Calculated properties

Calculations on a Sm(Zr) center in monoclinic ZrO2 (space group P2_1/c) with r²SCAN with HSE06 band edges yield a zero-phonon line energy E_ZPL for capture of an electron by the defect with charge 0 of 4.45 eV, a relaxation energy E_rel (electron capture, initial charge 0) of 1.26 eV, an average phonon energy ⟨ħω⟩ for electron trapping at a defect of charge 0 of 65 meV, a lower limit on the Huang–Rhys factor for electron capture by a center of charge 0 of 19.3, a classical ΔEb for nonradiative electron capture at charge 0 of 2.02 eV and an Eem (radiative e⁻ capture, initial charge 0) of 3.19 eV. With hybrid DFT (HSE06), we obtain for a nearest-neighbor P(Si)–N(O) pair in ZrSiO4 (space group I4_1/amd) (remark: N_O–P_Si(+6) may not be converged) a μ_spin(q = +6) of 0 μ_B. With DFT (r2SCAN), we obtain for Pt4PrB (10-11) (space group P6/mmm) (Pr termination above Pt and, on the other side, Pt termination above Pt and 2 Pt) a mean E_surf of 1.73 J/m^2 and a half the trace of the mean surface stress tensor (tensile positive) of 2.3 N/m. Calculations on a random solid solution of ZrSe1.125S1.875 (space group P2_1/m) with hybrid DFT (HSE06) yield a computed bandgap of 1.68 eV.